Simulation summary

NaCl-type LiI, at 2 GPa; B3LYP; calculated smallest direct gap: 6.144 eV; vs experiment: LiI (rock salt, Fm-3m) at ambient pressure: band gap 6.1 eV (mostly low-temperature values)